| Crystal | Case | Method | Remark | Isotropic HFCC of ⁶⁷Zn [MHz] | Zinc-67 principal hyperfine parameter A of smallest magnitude [MHz] | Principal ⁶⁷Zn hyperfine coupling constant of intermediate magnitude [MHz] | ⁶⁷Zn hyperfine principal value (largest in magnitude) [MHz] |
|---|---|---|---|---|---|---|---|
| amorphous ternary oxide containing gallium and zinc in a mole ratio of 1 to 5 | Zn atom (neighbours O at 1.89, 1.90 and 2.00 Å; nearest metal Zn at 2.65 Å; 1.94 Å from the defect) at an O vacancy (charge +1; the missing O was bonded to 4 Zn; nearest metals Zn at 1.8 Å, Zn at 1.9 Å, Zn at 2.0 Å, Zn at 2.4 Å and Zn at 3.1 Å) | HSE06 on r2SCAN geometries | not checked against measurements; a learned potential made the glass; the isotropic part lacks core polarization; this form is never the stable one in HSE06 | 203 | 189 | 193 | 226 |
| low-density a-InGaZnO4 model with ρ = 4.75 g·cm⁻³ | Zn atom (neighbours O at 1.91, 1.98, 1.99 and 2.06 Å; nearest metal Ga at 2.85 Å; 4.54 Å from the defect) at an O vacancy (charge +1; the missing O was bonded to 3 In and 1 Ga; nearest metals In at 2.3 Å, Ga at 2.3 Å, In at 2.4 Å, In at 2.5 Å and In at 3.6 Å) | LAK on r2SCAN geometries | not checked against measurements; a learned potential made the glass; the isotropic part lacks core polarization; this form is never the stable one in HSE06 | 6.4 | 5.6 | 5.9 | 7.8 |